anatase O2Ti, substitutional vanadium impurity at the Ti site, ground-state structure at each charge state q; DFT-HSE06 (remark: not checked against measurements); charge-state transition level (+/0) referenced to the VBM 2.09 eV; pressure coefficient of the (+1/0) charge transition level with respect to the valence band edge 4 meV/GPa; pressure coefficient of the energy separation from the (+1/0) level up to the CBM -5 meV/GPa
HfO4Zr in P2_1, No. 4, substitutional Ta impurity at the Hf site, ordered phase of the alloy; DFT-HSE06 (remark: spin-orbit coupling matters here, and is left out; less sure for a partly filled d or f shell; the host's gap may be too narrow; this method missed its lab check); charge-state transition level (+/0) referenced to the VBM 4.68 eV; charge-state transition level (+/0) under the CBM 1.07 eV
ferroelectric orthorhombic HfO2, C interstitial; DD-RSH-CAM (remark: a lower state may be missing; this method missed its lab check); charge-state transition level (4+/2+) referenced to the VBM 3.41 eV; charge-state transition level (4+/2+) under the CBM 3.70 eV
WS2 (2H, freestanding monolayer, 2% biaxial tension) with Nb in place of one W atom; dielectric-dependent range-separated hybrid r²SCAN (remark: a charge is only barely stable; such values missed their lab check); charge-state transition level (+/0) referenced to the VBM 0.05 eV; charge-state transition level (+/0) under the CBM 2.37 eV; vacuum-aligned ε(+1/0) -6.27 eV